Computed values

When Li8AlN [P3m1, #156] is calculated with r²SCAN, the formation enthalpy is -0.31 eV atom⁻¹.
When LaBiHI2 [R-3m, #166] is calculated with r²SCAN, the formation enthalpy is -1.19 eV atom⁻¹.